{"formula": "ScGaP2O8", "sg": "P-4", "case": "+1% isotropic strain within the (001) plane", "xc": "GGA-PBE", "conduction-band effective mass [m_e]": 0.70}
{"formula": "WCrO6", "sg": "P21/m", "case": "+3% biaxial strain in the (001) plane, other dimensions held", "xc": "DFT-LDA", "conduction-band effective mass [m_e]": 1.47}
{"formula": "BaSrTi2O6", "sg": "Pm", "xc": "BLYP", "conduction-band effective mass [m_e]": 0.94}
{"formula": "Ba2InTaO6", "sg": "P4/mmm", "xc": "GGA-PBEsol", "remark": "doubtful", "conduction-band effective mass [m_e]": 0.45}
{"formula": "YAlN2", "sg": "P-6m2", "xc": "r²SCAN", "conduction-band effective mass [m_e]": 0.17}
{"formula": "AlBNAs", "sg": "P-6m2", "case": "(0001) in-plane biaxial strain of +1%, no out-of-plane cell relaxation", "xc": "DFT-LDA", "conduction-band effective mass [m_e]": 0.25}
{"formula": "Pb2TiHfO6", "sg": "Amm2", "case": "at p = 3 GPa", "xc": "GGA-PBEsol", "remark": "doubtful", "conduction-band effective mass [m_e]": 0.96}
{"formula": "La2YLuO6", "sg": "Pm", "case": "(100) in-plane biaxial strain of +1.6%, no out-of-plane cell relaxation", "xc": "GGA-PBE", "conduction-band effective mass [m_e]": 1.44}
{"formula": "BaAl2SnO6", "sg": "I-42m", "xc": "GGA-PBEsol", "conduction-band effective mass [m_e]": 0.24}
{"formula": "CrFe3O6", "sg": "R3", "xc": "GGA-PBE", "remark": "doubtful", "conduction-band effective mass [m_e]": 2.84}
{"formula": "P-AuBr", "case": "-2.25% uniaxial strain parallel to [100]", "xc": "r²SCAN+rVV10", "conduction-band effective mass [m_e]": 0.69}
{"formula": "KBiHf2O6", "sg": "Amm2", "case": "at p = 8 GPa", "xc": "mBJ", "conduction-band effective mass [m_e]": 1.41}
{"formula": "CeOTe", "sg": "F-43m", "xc": "GGA-PBE", "remark": "doubtful", "conduction-band effective mass [m_e]": 3.87}
{"formula": "spinel CdGa2O4", "sg": "Fd-3m", "xc": "GGA-PBE", "conduction-band effective mass [m_e]": 0.19}
{"formula": "Cd4ZnSe5", "sg": "Imm2", "xc": "PBE+D3", "conduction-band effective mass [m_e]": 0.06}
{"formula": "PbHfO3", "sg": "I4/m", "case": "+2% isotropic strain within the (001) plane", "xc": "GGA-PBEsol", "conduction-band effective mass [m_e]": 0.40}